Computed values

We ran HSE on ZnSnO2 (space group Pm) (at 4 GPa) (remark: doubtful: the step to a band edge, which was taken from another method's bands, may not hold here) and found that its computed minimum direct band gap is 0.885 eV. We ran r²SCAN0 on AlSc3O6 (space group R-3) and found that its computed minimum direct band gap is 7.268 eV.